[r²SCAN] MgZnGeO4 in Cm: volumetric mass density = 4.822 g/cc, average nearest-neighbour interatomic distance = 1.887 Å, lattice parameter a = 10.96 Å, lattice constant b = 3.052 Å, cell parameter along the c axis = 4.972 Å, β angle of the conventional unit cell = 110.5 deg
[rev-vdW-DF2] orthorhombic Sb2S3, -1.5% (100) biaxial strain (remark: doubtful): average electron effective mass = 0.42 m_0
[PET-OMat-S (machine-learned potential)] ZrTa2Fe3 in P4/mmm, +2.4% biaxial strain in the (001) plane: energy difference ΔE with respect to the unstrained lattice = 14.14 meV per atom, mean biaxial stress (tension positive) = 6.144 GPa
[SevenNet-0 (machine-learned potential)] Ga3Ba3Si2SbO14 in P321: enthalpy of formation = -2.5 eV atom⁻¹
[LDA] Al5N2P2Bi in I-4m2 (remark: doubtful): DOS within ~0.2 eV of E_F = 0.277 states/eV per atom
[LDA] Ag9Au in Pmmm (remark: doubtful: the k-mesh, or the interpolation on it, may be too coarse): DOS within ~0.2 eV of E_F = 0.267 states/eV per atom
[r²SCAN] Sc3S2 in R-3m, -4.5% (10-10) biaxial strain: lattice parameter a = 3.654 Å, cell parameter along the c axis = 25.17 Å, volumetric mass density = 3.558 g/cc, average nearest-neighbour interatomic distance = 2.534 Å, shortest center-to-vertex distance in the Sc coordination polyhedron = 2.534 Å, longest center-to-vertex distance in the Sc coordination polyhedron = 2.579 Å
[N12-SX] Pb2ZnS2Se in Cmc21: calculated minimum vertical band gap = 2.303 eV